Computed values

copper (space group Fm-3m, cubic), coherent twin interface on the (111) plane, 2% in-plane biaxial tension (strain) by RPBE on r²SCAN geometries (remark: not checked against measurements) -> fault energy per unit area 22.0 mJ/m²
interstitial H in amorphous In-Ga-Zn oxide (In:Ga:Zn = 2:1:2), 161-atom sample no. 2, Fermi level at the conduction band minimum, against ½H2 by r2SCAN meta-GGA (remark: a learned potential made the glass; not checked against measurements) -> defect formation energy at the lowest-energy site, q = +1 -1.45 eV, lowest formation energy over sites at charge -1, considering only hydride configurations at -1 0.85 eV